We ran r2SCAN+rVV10 on a-Si0.63C0.37 (2.449 g/cc) (remark: a learned potential made the glass) and found that its Young's modulus is 167.798 GPa, its mean bond distance is 2.036 Å, its energy of formation from the elements is 0.261 eV atom⁻¹ and its hydrostatic pressure P is -5.330 GPa. When a-B0.5N0.5 (2.188 g/cc) is calculated with r2SCAN+rVV10 (remark: a learned potential made the glass), the Young's modulus is 186.510 GPa, the average atomic coordination is 3.016, the mean bond distance is 1.459 Å, the energy of formation from the elements is -0.991 eV atom⁻¹ and the hydrostatic pressure P is -1.077 GPa. When a-Si-C (40 at.% C, balance Si, 2.468 g/cc) is calculated with r2SCAN+rVV10 (remark: a learned potential made the glass), the Young's modulus is 176.752 GPa, the mean bond distance is 2.017 Å, the energy of formation from the elements is 0.265 eV atom⁻¹ and the hydrostatic pressure P is -7.612 GPa. When amorphous Si65N24H11 at 2.355 g/cm³ is calculated with r2SCAN+rVV10 (remark: a learned potential made the glass), the Young's modulus is 122.260 GPa, the average atomic coordination is 3.715, the mean bond distance is 2.094 Å, the energy of formation from the elements is -0.261 eV atom⁻¹ and the hydrostatic pressure P is -1.225 GPa.